monoclinic GeSi2 in C2/m, no. 12 was studied in PBE, where its shortest distance between two atoms other than H equals 2.366 Å.